Computed values

When Cd substituting for Nb ($\mathrm{Cd_{Nb}}$) in cubic Laves phase Co$_{2}$Nb (1 in 8) is calculated with TM (remark: doubtful: it includes the strain energy of another functional's geometry), the ΔE$_{sub}$ is 1.4 eV.

When Sb substituting for Se ($\mathrm{Sb_{Se}}$) (site 4 of 5) in HfPt$_{3}$Se$_{5}$Te$_{3}$ (space group P3m1, No. 156) (1 in 15) is calculated with rVV10, the ΔE$_{sub}$ is 0.0 eV.

We ran PBEsol on Mo substituting for Ge ($\mathrm{Mo_{Ge}}$) in A15 GeV$_{3}$ (space group Pm$\bar{3}$n, No. 223) (1 in 8) and found that its ΔE$_{sub}$ is 1.2 eV.

We ran HSE06 on W substituting for Mo ($\mathrm{W_{Mo}}$) (next to 9 Ge) in Ge$_{7}$Mo$_{3}$SiTa (space group Pm, No. 6) (1 in 6) and found that its ΔE$_{sub}$ is 0.6 eV.

When Sb substituting for Te (site 4 of 4) in HgZn3Te4 (space group R3m) (1 in 16) is calculated with PET-OMat-S (machine-learned potential), the ΔE$_{sub}$ is 1.2 eV.

When In substituting for Hf ($\mathrm{In_{Hf}}$) in ordered Hf$_{0.5}$Ti$_{0.5}$Te$_{2}$ (space group Imma, No. 74) (1 in 4) is calculated with r2SCAN+SOC (remark: doubtful: it includes the strain energy of another functional's geometry), the ΔE$_{sub}$ is 2.3 eV.

When As substituting for N in pyrite-type PdN2 (space group Pa-3) (1 in 32) is calculated with PBEsol (remark: doubtful), the ΔE$_{sub}$ is 1.0 eV.

We ran PET-OMat-S (machine-learned potential) on W substituting for Bi ($\mathrm{W_{Bi}}$) in Bi$_{3}$La$_{8}$SeTe$_{4}$ (space group R$\bar{3}$m, No. 166) (1 in 6) and found that its ΔE$_{sub}$ is 4.7 eV.

We ran r2SCAN+D4 on S substituting for Br ($\mathrm{S_{Br}}$) in BaBrH$_{5}$O$_{3}$ (space group P4/nmm, No. 129) (1 in 4) and found that its ΔE$_{sub}$ is 2.9 eV.

When Rh substituting for Re in ReSTe (space group F-43m) (1 in 16) is calculated with r2SCAN, the ΔE$_{sub}$ is 0.8 eV.

We ran r2SCAN on Hf substituting for In ($\mathrm{Hf_{In}}$) (7-fold site) in In$_{7}$Pd$_{3}$ (space group Im$\bar{3}$m, No. 229) (1 in 28) and found that its ΔE$_{sub}$ is 0.6 eV.

When Sc substituting for Nb ($\mathrm{Sc_{Nb}}$) (4-fold site) in γ-N$_{3}$Nb$_{4}$ (space group I4/mmm, No. 139) (1 in 20) is calculated with r2SCAN+SOC (remark: doubtful: it includes the strain energy of another functional's geometry), the ΔE$_{sub}$ is -0.7 eV.

We ran PET-OMat-S (machine-learned potential) on Al substituting for Ge in La2Ni2GeAs (space group P-6m2) (1 in 4) and found that its ΔE$_{sub}$ is 1.0 eV.

We ran SG4 on Ag substituting for Ca ($\mathrm{Ag_{Ca}}$) in Ca$_{2}$Ir$_{3}$O$_{8}$ (space group R$\bar{3}$m, No. 166) (1 in 4) and found that its ΔE$_{sub}$ is 6.4 eV.

When Ga substituting for Al ($\mathrm{Ga_{Al}}$) in Al$_{2}$BaGe$_{2}$La (space group P$\bar{3}$m1, No. 164) (1 in 8) is calculated with LDA (remark: doubtful: it includes the strain energy of another functional's geometry), the ΔE$_{sub}$ is -0.2 eV.

When As substituting for Co ($\mathrm{As_{Co}}$) in A15 CoV$_{3}$ (1 in 8) is calculated with optB88-vdW (remark: doubtful: it includes the strain energy of another functional's geometry), the ΔE$_{sub}$ is -0.4 eV.

When Ru substituting for Si (site 1 of 3) in Mg9Si5 (space group P63/m) (1 in 10) is calculated with TM, the ΔE$_{sub}$ is 2.2 eV.

When Ag substituting for Pd ($\mathrm{Ag_{Pd}}$) (next to 4 Al and 8 Pd) in AlPd$_{6}$Ta (space group P4/mmm, No. 123) (1 in 24) is calculated with r2SCAN, the ΔE$_{sub}$ is 0.9 eV.

When Cu substituting for Ir ($\mathrm{Cu_{Ir}}$) in IrMo$_{6}$Pt (space group Pm$\bar{3}$, No. 200) (1 in 4) is calculated with PBEsol, the ΔE$_{sub}$ is 0.7 eV.

When Ti substituting for Sn ($\mathrm{Ti_{Sn}}$) in chalcopyrite CdP$_{2}$Sn (space group I$\bar{4}$2d, No. 122) (1 in 8) is calculated with HSE06, the ΔE$_{sub}$ is -0.9 eV.

When Co substituting for Mg in Mg6Si2N (space group Fm-3m) (1 in 48) is calculated with r2SCAN+rVV10 (remark: doubtful), the ΔE$_{sub}$ is 1.4 eV.

When S substituting for F ($\mathrm{S_{F}}$) (2-fold site) in F$_{5}$LiTl$_{4}$ (space group I4/m, No. 87) (1 in 15) is calculated with HSE06 (remark: doubtful: it includes the strain energy of another functional's geometry), the ΔE$_{sub}$ is 5.5 eV.

When C substituting for B (9-fold site) in ZrNbB2 (space group C2) (1 in 14) is calculated with MS-PBEl, the ΔE$_{sub}$ is 1.0 eV.

We ran SevenNet-0 (machine-learned potential) on Ni substituting for Zn ($\mathrm{Ni_{Zn}}$) in CLaZn (space group C2/m, No. 12) (1 in 8) and found that its ΔE$_{sub}$ is 0.3 eV.

We ran PBEsol on Ga substituting for Zn ($\mathrm{Ga_{Zn}}$) in AgAu$_{2}$CaZn$_{2}$ (space group P$\bar{3}$m1, No. 164) (1 in 12) and found that its ΔE$_{sub}$ is -0.3 eV.

When Sn substituting for Al ($\mathrm{Sn_{Al}}$) in AlB$_{2}$LuO$_{6}$ (space group R$\bar{3}$, No. 148) (1 in 4) is calculated with r2SCAN, the ΔE$_{sub}$ is 6.6 eV.

When a bismuth substitutional on aluminum in Cr3Si-type Mo₃Al (1 out of 8) is calculated with r2SCAN+SOC, the ΔE$_{sub}$ is 3.0 eV.

When Te substituting for Br ($\mathrm{Te_{Br}}$) (site 4 of 5) in Br$_{10}$NiY$_{6}$ (space group P$\bar{1}$, No. 2) (1 in 20) is calculated with PBEsol, the ΔE$_{sub}$ is 1.7 eV.

We ran r2SCAN+SOC on Au substituting for Ta in D022 TaAl3 (space group I4/mmm) (1 in 9) and found that its ΔE$_{sub}$ is 1.8 eV.

We ran MACE-MPA-0 (machine-learned potential) on W substituting for Hf ($\mathrm{W_{Hf}}$) (site 1 of 2) in Hf$_{4}$MgSe$_{8}$ (space group R$\bar{3}$m, No. 166) (1 in 8) and found that its ΔE$_{sub}$ is 3.5 eV.

We ran HSE06 on Fe substituting for Ir ($\mathrm{Fe_{Ir}}$) (next to 6 Hf, 4 Ir and 2 Mg) in Hf$_{5}$Ir$_{6}$Mg (space group C2/m, No. 12) (1 in 12) and found that its ΔE$_{sub}$ is 2.4 eV.

When In substituting for Si ($\mathrm{In_{Si}}$) (site 1 of 2) in C$_{4}$HfSi$_{2}$W (space group P3m1, No. 156) (1 in 8) is calculated with r2SCAN+SOC, the ΔE$_{sub}$ is 2.6 eV.